DFT results

Task: estimate the r2SCAN+rVV10 result for the etch step (*O)2SiF2 + NH3(g) → (*O)SiF2(NH2) + *OH (NH3 breaking the Si-O back bond; once the site has reacted with 1 HF) on a-SiO2 (4.1 OH/nm²) (at the Si that starts bonded to F at 1.57, F at 1.58, O at 1.59 and O at 1.61 Å, whose 1.59 Å bond breaks, 1.45 nm² cell) (remark: one patch of a glass that a learned potential made; one site of one small amorphous model; other bonds change too; the saddle covers only part of the step; the surface is metastable, as it has a lower form; so low a frequency is only rough).
Answer: lower bound on the imaginary frequency of the transition state 177 cm^-1

Task: estimate the r2SCAN+rVV10 result for the etch step F2(g) → F (on a further Si and a further Si) + F (on a further Si), with the surface's Si-Si parted (the first reaction of F2 near the Si-O back bond of (*O)2(*SiF)SiF; O inserted in two of its back bonds) on Si(100)-(2×1), with one F on each dimer atom (1.18 nm² cell) (remark: the saddle may be that of another motion; so low a frequency is only rough).
Answer: lower bound on the imaginary frequency of the transition state 71 cm^-1